crystal, system, method, remark, standard redox potential (vs. SHE) [V]
half-reaction [TiOCl3(H2O)2]⁻(aq) + e⁻ ⇌ [TiCl3(OH)2(H2O)]²⁻(aq), -, ωB97M-V/SMD//B3LYP-D4 with no outer waters and a literature proton hydration energy, this method missed its lab check; the method's mean absolute error on like measurements is 0.49 V, -0.49
aqueous half-reaction [TeO2F(OH)3]²⁻ + 2 H⁺ + 2 e⁻ → [TeO2F(OH)]²⁻ + 2 H2O, -, r2SCAN-D4/SMD//B3LYP-D4 with no outer waters, the same calculation in ωB97M-V/SMD missed its lab check; the method's mean absolute error on like measurements is 0.26 V, 0.84
2-electron reduction of aqueous [As(C2O4)(OH)4]⁻ to [As(C2O4)(OH)2]⁻ with uptake of 2 H⁺ and loss of 2 H2O, "ligand, in any protonation state: oxalate", LC-ωPBE-D3(BJ)/SMD//B3LYP-D4 with no outer waters, the same calculation in ωB97M-V/SMD missed its lab check; the method's mean absolute error on like measurements is 0.44 V, 0.45
reduction of [TiF(OH)(H2O)4]²⁺ by e⁻ and H⁺ to [TiF(H2O)5]²⁺ in water, -, ωB97M-V/SMD//B3LYP-D4 with 12 explicit outer waters, the method's mean absolute error on like measurements is 0.19 V; a structure keeps a stray imaginary mode, 0.46